Sc-substituted polar orthorhombic Hf0.5Zr0.5O2 with Sc on 6.25% of cation sites and 1.56% of the O sites vacant to compensate it, film constrained in plane to the (001) net of the polar phase, biaxially strained by +1%, own lowest-energy orientation, alloy modeled by one Hf15Zr15Sc2O63 SQS by LDA (remark: not checked against measurements) => pseudocubic short-axis length 4.968 Å, second-longest pseudocubic lattice parameter 5.046 Å, longest pseudocubic lattice parameter 5.239 Å
monoclinic (P21/c) HfO2 with Ba on 6.25% of the cation sites and compensating vacancies on 3.12% of the O sites, clamped to the polar phase's (001) plane at +2% biaxial strain, in its own lowest orientation, one quasi-random Hf30Ba2O62 cell by r2SCAN+rVV10 (remark: not checked against measurements; the monoclinic phase is strongly distorted) => pseudocubic short-axis length 5.114 Å, second-longest pseudocubic lattice parameter 5.144 Å, longest pseudocubic lattice parameter 5.384 Å
O-deficient, Bi-doped monoclinic Hf0.5Zr0.5O2 (P21/c), 18.8% of cation sites holding Bi and 4.69% of O sites empty for charge neutrality, no applied stress, one SQS realization with cell contents Hf13Zr13Bi6O61 by r2SCAN+rVV10 (remark: not checked against measurements) => pseudocubic short-axis length 5.202 Å, second-longest pseudocubic lattice parameter 5.231 Å, longest pseudocubic lattice parameter 5.408 Å
O-deficient, Eu-doped monoclinic HfO2 (P21/c), 12.5% of cation sites holding Eu and 3.12% of O sites empty for charge neutrality, no applied stress, one SQS realization with cell contents Hf28Eu4O62 by r2SCAN+rVV10 (remark: not checked against measurements) => pseudocubic short-axis length 5.151 Å, second-longest pseudocubic lattice parameter 5.213 Å, longest pseudocubic lattice parameter 5.305 Å
germanium-doped tetragonal-phase ZrO2 (P42/nmc), doping level 3.12% of cation sites, no applied stress, one SQS realization with cell contents Zr31GeO64 by LDA (remark: not checked against measurements) => pseudocubic short-axis length 5.032 Å, second-longest pseudocubic lattice parameter 5.032 Å, longest pseudocubic lattice parameter 5.092 Å
orthorhombic antipolar polymorph of HfO2 with Pbca symmetry, polar-phase (011) in-plane lattice, ε_∥ = +2%, this phase in its lowest-energy epitaxial orientation by r²SCAN (remark: not checked against measurements) => pseudocubic short-axis length 5.009 Å, second-longest pseudocubic lattice parameter 5.081 Å, longest pseudocubic lattice parameter 5.352 Å
O-deficient, Er-doped monoclinic Hf0.5Zr0.5O2 (P21/c), 18.8% of cation sites holding Er and 4.69% of O sites empty for charge neutrality, no applied stress, one SQS realization with cell contents Hf13Zr13Er6O61 by LDA (remark: not checked against measurements) => pseudocubic short-axis length 5.134 Å, second-longest pseudocubic lattice parameter 5.168 Å, longest pseudocubic lattice parameter 5.268 Å
ZrO2 + 6.25 at.% Gd (cation basis), orthorhombic Pbca, antipolar, with 1.56% of O sites empty to balance the dopant charge, film constrained in plane to the (111) net of the polar phase, biaxially strained by -3%, own lowest-energy orientation, alloy modeled by one Zr30Gd2O63 SQS by LDA (remark: not checked against measurements) => pseudocubic short-axis length 4.972 Å, second-longest pseudocubic lattice parameter 5.025 Å, longest pseudocubic lattice parameter 5.163 Å
P21/c monoclinic HfO2 with 3.12% La and 3.12% Sc cation-site substitution and 1.56% compensating O-site vacancies, no applied stress, one SQS realization with cell contents Hf30LaScO63 by r²SCAN (remark: not checked against measurements) => pseudocubic short-axis length 5.126 Å, second-longest pseudocubic lattice parameter 5.196 Å, longest pseudocubic lattice parameter 5.304 Å
Ga:HfO2 in the non-polar Pbcn phase, with Ga on 18.8% of cation sites and compensating V_O on 4.69% of O sites, no applied stress, one SQS realization with cell contents Hf26Ga6O61 by r2SCAN+rVV10 (remark: not checked against measurements) => pseudocubic short-axis length 4.863 Å, second-longest pseudocubic lattice parameter 5.156 Å, longest pseudocubic lattice parameter 5.653 Å
monoclinic (P21/c) HfO2 with Al on 3.12% of the cation sites and Ta on 3.12% of the cation sites, stress-free, one quasi-random Hf30AlTaO64 cell by LDA (remark: not checked against measurements) => pseudocubic short-axis length 5.035 Å, second-longest pseudocubic lattice parameter 5.117 Å, longest pseudocubic lattice parameter 5.213 Å
P21/c monoclinic ZrO2 with 12.5% Gd and 6.25% Si cation-site substitution and 3.12% compensating O-site vacancies, no applied stress, one SQS realization with cell contents Zr26Gd4Si2O62 by PBEsol (remark: not checked against measurements) => pseudocubic short-axis length 5.190 Å, second-longest pseudocubic lattice parameter 5.211 Å, longest pseudocubic lattice parameter 5.331 Å